We ran optB86b-vdW+U on Gd₂Pt₅Si₂ (P4/mmm) and found that its volume is 17.4 Å³ per atom.